Calculated properties

clean Ru(0001) vs. a-Si3N4, σ(NH2) = 4.3 nm⁻², σ(NH) = 4.3 nm⁻², initial uptake of bis(ethylcyclopentadienyl)ruthenium after the inhibitor iodoethane (100 Pa; a full layer wherever it stays), p_precursor = 10 Pa | transition-state theory on optB88-vdW//r2SCAN+rVV10 (no better than guessing on published processes) (remark: r2SCAN+rVV10 missed its lab check on sticking probabilities; first steps on ideal surfaces, not a film's selectivity; one patch of a glass that a learned potential made; the slab has a lower form; this approach missed its lab check on selectivity; uptake on Ru(0001) is rough; uptake on Si3N4 is rough) | log10 of the Ru(0001)/Si3N4 uptake rate ratio at 150 °C: 12.2 | log10 of the Ru(0001)/Si3N4 uptake rate ratio at 250 °C: 9.8 | log10 of the Ru(0001)/Si3N4 uptake rate ratio at 350 °C: 8.2